Computed values

the first transition state in the aqueous cleavage of the Si-Br bond of Si(SiH3)3-Br (a cluster model of silicon after a halogen's etch) by NH3, 3 further explicit waters, etchant at 1 mol/L, associative path; at this point: Si-N forms
functional: ωB97M-V/SMD//B3LYP-D4
WBI of the Si–Br bond to the leaving group: 0.79
intrinsic atomic orbital partial charge on the central silicon atom: 0.13 e
IAO charge on the leaving Br: -0.35 e
Wiberg bond order (WBO) of the forming silicon–nitrogen bond: 0.05

the gas-phase dissociation Ru(dmbd)⁺ → Ru⁺ + dmbd, dmbd: 2,3-dimethylbutadiene
functional: ωB97M-V//ωB97X-D3(BJ)
remark: not checked against measurements; unsure, as CCSD(T) disagrees; an atom's spin-orbit lowering may be too small
energy change on dissociation at 0 K: 3.21 eV

dissociation of adsorbed CH$_2$C(CH)N into CHC(CH)N* and H* on Si-terminated CoSi$_2$(111)
functional: RPBE//rev-vdW-DF2
activation barrier relative to the adsorbed reactant: 1.15 eV

low-density a-InGaZnO$_4$ (ρ = 5.53 g/cm³), O atom (bonded to 1 In, 1 Ga and 1 Zn; 3.53 Å from the defect) at interstitial H (charge -1; as H on metal; nearest metals Zn at 1.7 Å, Zn at 1.9 Å, Zn at 2.1 Å, Ga at 2.7 Å and Zn at 2.7 Å)
functional: r2SCAN
remark: such values missed their lab check; a learned potential made the glass; usually not the lowest form at this charge
¹⁷O NMR quadrupolar coupling parameter C_Q: 4.43 MHz
asymmetry parameter of the nuclear quadrupole interaction: 0.69